r²SCAN gives CaPt2In7 (I4/mmm, tetragonal) an avg. Bader charge (Ca) of 1.30 e, an avg. Bader charge (Pt) of -1.29 e and an avg. Bader charge (In) of 0.18 e.
r²SCAN predicts that Pt2AuSn4 (R-3m, rhombohedral) has a shear modulus of 27.7 GPa, an E-modulus of 76.3 GPa, a ν of 0.38, a D_calc of 11.4 g/cm³, a B of 105 GPa and a universal anisotropic index of 1.3.